| crystal | space group | theory | remark | hole mass (harmonic mean over directions) [m_e] |
|---|---|---|---|---|
| LiBiO₃ | #148 | DFT (PBE) | doubtful | 3.980 |